r2SCAN+rVV10 predicts that a free-standing slab model of the anatase (I41/amd) TiO2 (001) surface containing 6 cation layers (both faces substituted, each with 3 × (NH instead of O) per 57 Å², 2×2 cell) (remark: not checked against measurements; sensitive to the arrangement of H) has an unsigned vacuum potential jump ΔV_vac between opposite faces of 0.00 eV and an IE shift vs. bare film (from bulk E_v, avg. of both faces) of -0.42 eV. LAK ΔSCF on r2SCAN geometries predicts that a hydroxyl's O at interstitial H (charge -1; with two electrons trapped on metals) in amorphous In-Ga-Zn-O (In:Ga:Zn = 4:1:1) (remark: a learned potential made the glass; without the cell's charged background, about 0.2 eV higher per unit of positive charge; some sites may ionize in a larger cell; some sites aren't minima in HSE06; some sites include a lasting rearrangement of the glass; most sites are probably less stable than at charge +1) has an O 1s core-level shift (CLS) averaged over 16 sites and referenced to the mean O binding energy in the defect-free film of 1.20 eV, a lowest O 1s core-level shift among 16 sites, relative to the mean O 1s binding energy of the defect-free film of 0.53 eV, an O 1s core-level shift (CLS) from the mean O 1s BE of the defect-free film, maximum across 16 sites of 2.18 eV, a ΔE_B(O 1s) relative to the O average in the defect-free film (mean of the 3 sites coordinated to 2 In) of 1.26 eV, an O 1s XPS binding energy shift from the oxygen average of the defect-free film, mean of the 3 sites coordinated to 2 In and 1 Zn of 0.72 eV and a ΔE_B(O 1s) relative to the O average in the defect-free film (mean of the 4 sites coordinated to 3 In) of 1.38 eV. ωB97M-V//ωB97X-D3(BJ) predicts that gaseous YCl3(OMe2) (name: trichloro(dimethyl ether)yttrium) (remark: not checked against measurements) has a vertical IP of 10.92 eV, an adiabatic ionization potential of 9.82 eV, an AEA of 0.38 eV and a vertical photodetachment energy of the anion of 1.12 eV. RPBE on rescaled rev-vdW-DF2 geometries predicts that the Mg_Ru defect 4.6 Å below the Ru(10-10) surface (remark: the same calculation in rev-vdW-DF2 missed its lab check on pure metals) has an E_f(Mg_Ru) with respect to solid Mg and Ru of 0.61 eV. r2SCAN+rVV10 gives one manganese atom on free-standing monolayer 1H-MoSe2 with a vacancy of one molybdenum and all its six selenium neighbours (remark: not checked against measurements; the empty opening is metastable; leaving the opening costs more; a lower state that displaces an atom of the sheet isn't counted) an energy barrier for passing through the monolayer from its lowest-energy site of 0.45 eV. DFT-r2SCAN predicts that an O atom (bonded to 2 Ga and 2 Zn; 2.52 Å from the defect) at interstitial H (charge -1; as H on metal; nearest metals Ga at 1.6 Å, Zn at 1.9 Å, Ga at 2.5 Å, Zn at 3.2 Å and Zn at 3.5 Å) in amorphous In-Ga-Zn-O (In:Ga:Zn = 1:3:6) (remark: such values missed their lab check; a learned potential made the glass; usually not the lowest form at this charge) has a NQCC C_Q for ¹⁷O of -2.36 MHz and a quadrupolar asymmetry parameter η_Q of 0.64. rev-vdW-DF2 predicts that Al-covered Pt(111) surface (atomic Al adlayer) (surface cell area 1.29 nm²) has an electron work function at a surface coverage of 14.8 nm⁻² of 4.67 eV, a mean Bader charge per adsorbate at 14.8 per nm² of 0.88 e, an electron work function at a surface coverage of 15.5 nm⁻² of 4.34 eV and a mean Bader charge per adsorbate at 15.5 per nm² of 0.82 e. r2SCAN+rVV10 predicts that a free-standing HfO2 slab (parent phase: polar orthorhombic Pca21, orientation: (101), cation layers: 8) (polar along c, each face carrying 1 HF per 36 Å² surface cell) (remark: not checked against measurements) has an average bond length in cation layer 1 from the positive polar surface of 2.073 angstrom, an average bond length in cation layer 2 from the positive polar surface of 2.111 angstrom, an average bond length in cation layer 3 from the positive polar surface of 2.125 angstrom, an average bond length in cation layer 4 from the positive polar surface of 2.117 angstrom, an average bond length in cation layer 5 from the positive polar surface of 2.117 angstrom and an average bond length in cation layer 6 from the positive polar surface of 2.121 angstrom. transition-state theory on ωB97M-V//r2SCAN+rVV10 predicts that the reaction SiH3(g) + H* → SiH4(g) (abstraction by a radical) at a surface Si atom on H-covered Si(001)-2×1 (2.36 nm² surface cell) (remark: r2SCAN+rVV10 missed its lab check on barriers; a barrierless path may exist) has a decadic logarithm of the rate per available site in 1/s, from the gas phase over the barrier, at 1 Torr and 400 °C of 3.7, a decadic logarithm of the rate per available site in 1/s, from the gas phase over the barrier, at 1 Torr and 600 °C of 3.8, a decadic logarithm of the rate per available site in 1/s, from the gas phase over the barrier, at 1 Torr and 800 °C of 3.8, a decadic logarithm of the rate per available site in 1/s, from the gas phase over the barrier, at 1 Torr and 1000 °C of 3.9, a log₁₀ of the first-order rate constant for reaction from the adsorbed state, in s⁻¹, at 400 °C of 11.2 and a log₁₀ of the first-order rate constant for reaction from the adsorbed state, in s⁻¹, at 600 °C of 11.5. DD-r2SCAN predicts that a hydrogen interstitial in wurtzite GaN (total magnetization (μB): 1 for q = 0, 0 for q = -1) (remark: one charge is never the lowest (negative U); such values missed their lab check) has a vertical emission energy for radiative capture of an electron by the defect in charge state 0 of 0.32 eV, a vertical electron photoionization energy of the defect in charge state -1 of 2.37 eV, a vertical emission energy for radiative capture of a hole by the defect in charge state -1 of 1.32 eV and a vertical absorption energy for exciting a valence band electron to the defect at charge 0 of 3.37 eV. r2SCAN on HSE06 geometries gives the oxygen self-interstitial in monoclinic InGaZnO4 [P2/m, no. 10] (Ga and Zn ordered in rows, charge +1, spin 1/2, about Cs symmetry, nucleus: O with 1 Zn at 2.00 Å and 3 In at 2.15 to 2.18 Å, 3.8 Å from the atom with the most spin, mean of 2 alike) (remark: the state is in doubt) a ¹⁷O NQCC of 0.89 MHz and a N↑ − N↓ in the atom's Voronoi cell of 0.040 electrons. LAK with a full core hole on r2SCAN geometries predicts that an O atom (neighbours Ga at 1.82 Å (which has 4 O), Ga at 1.87 Å (5 O), Zn at 2.01 Å (5 O); 3.31 Å from the defect) at an O vacancy (charge +2; the missing O was bonded to 1 In, 1 Ga and 1 Zn; nearest metals In at 2.4 Å, Zn at 2.4 Å, Ga at 3.2 Å, Ga at 3.3 Å and In at 3.4 Å) in amorphous In-Ga-Zn-O (In:Ga:Zn = 1:3:2) (spectral broadening 1 eV, measured ZnO peak used as the energy calibration standard) (remark: not checked against measurements; a learned potential made the glass; includes a lasting rearrangement of the glass) has an O K-edge XAS peak cross-section (1st of 3 peaks) of 0.96 Mb, a cross section at the 2nd of 3 maxima in the O K-edge NEXAFS of 0.89 Mb and a peak absorption cross section σ_peak at the oxygen K edge (3rd peak out of 3) of 0.79 Mb. DD-RSH-CAM predicts that aluminum-site ruthenium in yttrium aluminum garnet (Y3Al5O12) (16a site, CN = 6 (O), d_avg = 1.92 Å) has a 300 K emission peak width (FWHM) for capture of a CBM electron by the +1 charge state of 0.74 eV. HSE06 on r2SCAN+rVV10 geometries predicts that wurtzite Al0.75Sc0.25N with Gd on 8.33% of the cation sites (stress-free, one quasi-random Al32Sc12Gd4N48 cell, uniform polarization reversal through the layered hexagonal structure) (remark: not checked against measurements) has a polarization switching barrier of 138.4 meV per formula unit. RPBE on rescaled PBEsol geometries gives cubic Cu (5 0 1) [Fm-3m, no. 225] (unreconstructed (100) vicinal) (remark: not checked against measurements) a work function φ of 4.2 eV. In the lab, Cu (Fm-3m) shows a work function of 4.59 eV. DFT-r2SCAN gives cubic InP [F-43m, no. 216] ((111) equi-biaxial tensile straining with free Poisson relaxation perpendicular to the plane) a relative volume change at 12% biaxial strain of 18.5 %, a relative volume change at 14% biaxial strain of 21.8 %, a relative volume change at 16% biaxial strain of 25.3 %, a relative volume change at 18% biaxial strain of 28.8 %, a relative volume change at 20% biaxial strain of 32.2 % and a relative volume change at 22% biaxial strain of 35.8 %.